First-principles data

HSE06 gives the Ge_Al defect in Ta₂WAl (space group P4/mmm, #123) (1/8 substitution) a substitution energy of 0.1 eV.
BEEF-vdW predicts that a (110) film of Ti2NbCo (about 8 Å thick (on the ordered crystal's own axes), with Ir for the outermost Co) has a density of states within about 0.2 eV of the Fermi level of 1.119 states/eV per atom.
PBEsol predicts that TaW₆ (space group I4/mmm, #139) has a bulk modulus of 305 GPa.
PET-OMat-S (machine-learned potential) gives Hf3Mn3GaSb2 (space group P-62m) a shear modulus (Hill average) of 10.10 GPa, a Young's modulus (Hill average) of 29.48 GPa, an elastic constant C11 of 151.9 GPa, an elastic constant C12 of 137.9 GPa, an elastic constant C13 of 105.1 GPa and an elastic constant C33 of 123.9 GPa.
r²SCAN gives a (001) film of Zr3As2 (about 10 Å thick, with Hf for the outermost Zr) a work function of 4.1 eV.
HSE06 gives the (10-10) surface of Ti6PtGe2 (space group P-62m) (18.6 Å film) a work function of 4.1 eV.
r²SCAN+D3(BJ) gives the (10-11) surface of Pd2AgSn4 (space group R-3m) (7.5 Å film) a density of states within about 0.2 eV of the Fermi level of 0.354 states/eV per atom.
HISS gives the (11-20) surface of NaBC (space group P63/mmc) (4.2 Å film) an ionization potential of 3.6 eV.